crystal  symmetry  case  method  computed band gap [eV]
PdN2F14  I4/m  +3% biaxial strain in the (001) plane  HSE06+D3  4.73